Computed values

PBEsol on HSE06 geometries gives a Ge vacancy paired with C on a lattice site in alpha-Ge (at the measured lattice, charge -2, spin 1, about Cs symmetry, nucleus: Ge with 4 Ge at 2.46 to 2.52 Å, 4.87 Å from the atom with the most spin, mean of 2 alike) (remark: the isotropic part lacks core polarization) an isotropic ⁷³Ge hyperfine constant of -10.4 MHz and an anisotropic ⁷³Ge hyperfine coupling constant b (A∥ = a + 2b) of -1.31 MHz.